Simulation summary

optB88-vdW//rev-vdW-DF2 gives the dissociation of adsorbed BHCl2 into adsorbed BCl2 and H on Ru(0001) (remark: not checked against measurements) a ΔrE for separately adsorbed species of 0.06 eV.
optB88-vdW//rev-vdW-DF2 predicts that the dissociation of adsorbed MoOI into adsorbed MoO and I on Mo(110) (remark: this method puts whole depositions too far uphill) has a ΔrE for separately adsorbed species of 0.23 eV.